{"compound": "Al5Cu8Re2", "space_group": "No. 139", "system": "wavelength: 633, thickness: 10", "method": "r2SCAN+rVV10, for the best-conducting or the mean polarisation", "lowest plasmon energy for the electric field along the most conductive direction or averaged over directions [eV]": 19.15}
{"compound": "Lu2Pt", "space_group": "Pnma", "method": "r2SCAN+rVV10, for the best-conducting or the mean polarisation", "lowest plasmon energy for the electric field along the most conductive direction or averaged over directions [eV]": 14.33}
{"compound": "NbHf2Te2", "space_group": "No. 139", "method": "r2SCAN, for the best-conducting or the mean polarisation", "lowest plasmon energy for the electric field along the most conductive direction or averaged over directions [eV]": 19.02}
{"compound": "InAg2Ti2", "space_group": "No. 139", "method": "r2SCAN, for the best-conducting or the mean polarisation", "remark": "above a zero of ε1 at 0.97 eV that is too damped to count", "lowest plasmon energy for the electric field along the most conductive direction or averaged over directions [eV]": 11.79}
{"compound": "Cu2Li3S3", "space_group": "No. 166", "method": "r2SCAN, for the best-conducting or the mean polarisation", "lowest plasmon energy for the electric field along the most conductive direction or averaged over directions [eV]": 1.88}
{"compound": "NaBaNiGa", "space_group": "Cmcm", "system": "wavelength: 633, thickness: 10", "method": "PBEsol, for the best-conducting or the mean polarisation", "lowest plasmon energy for the electric field along the most conductive direction or averaged over directions [eV]": 9.29}
{"compound": "ordered Hg0.5Cd0.5", "space_group": "No. 191", "method": "r2SCAN+rVV10, for the best-conducting or the mean polarisation", "lowest plasmon energy for the electric field along the most conductive direction or averaged over directions [eV]": 7.16}
{"compound": "In3Li2", "space_group": "No. 166", "method": "r2SCAN, for the best-conducting or the mean polarisation", "lowest plasmon energy for the electric field along the most conductive direction or averaged over directions [eV]": 11.10}